DFT results

crystal & symmetry & system & theory & remark & result \\
\hline
alpha-quartz SiO2 & P3221 & Cu on Si's site, net spin 2 μB at charge -1 and 1 μB at charge -2 & r2SCAN & such barriers missed their lab check, and real ones can be far lower & activation barrier for capture of an electron at charge -1, Marcus model 0.66 eV; Marcus barrier for hole capture in charge state -2 2.47 eV \\
monoclinic zirconia & P2₁/c & Zr-site W, net spin moment: 1 μB for charge +1, 2 μB for charge 0 & DD-r2SCAN & such barriers missed their lab check, and real ones can be far lower & activation barrier for capture of an electron at charge +1, Marcus model 0.37 eV \\